Simulation summary

With vdW-DF-C09, we obtain for K$_2$Ge$_2$Se$_5$ (space group P2$_1$/c, #14) a formation energy per atom of -0.7 eV/atom.

Calculations on Heusler TiPd$_2$Al with r2SCAN yield a formation energy per atom of -0.8 eV/atom.

Calculations on pyrite-type PbO2 (space group Pa-3) with LDA yield a formation energy per atom of -1.2 eV/atom. In the lab, PbO2 (β, tetragonal, P42/mnm) shows a formation enthalpy of -276.6 kJ/mol (298 K).

With rev-vdW-DF2, we obtain for TiVIr$_6$ (space group P-6m2, #187) (remark: doubtful: it includes the strain energy of another functional's geometry) a formation energy per atom of -0.6 eV/atom.

Calculations on SnSi3Te8 (space group C2) with r2SCAN yield a formation energy per atom of -0.1 eV/atom.

Calculations on HfSb (space group P63/mmc) with SCAN (remark: doubtful: it includes the strain energy of another functional's geometry) yield a formation energy per atom of -0.5 eV/atom.

With HSE06, we obtain for Ni$_4$Cu$_5$Al$_3$ (space group P3m1, #156) a formation energy per atom of -0.3 eV/atom.

Calculations on Ag$_2$BiAsSe$_4$ (space group Imma, #74) with PBEsol yield a formation energy per atom of -0.2 eV/atom.

With optB88-vdW, we obtain for AuAsTe (space group C2/c, #15) (remark: doubtful: it includes the strain energy of another functional's geometry) a formation energy per atom of 0.0 eV/atom.

Calculations on MgCd4S4Te (space group I-4m2) with PBEsol yield a formation energy per atom of -0.7 eV/atom.

Calculations on Au$_8$Sn$_3$ (space group C2/m, #12) with r2SCAN yield a formation energy per atom of 0.0 eV/atom.

With HSE06, we obtain for Cs$_2$LiCoC$_6$N$_6$ (space group Fm-3m, #225) a formation energy per atom of -0.2 eV/atom.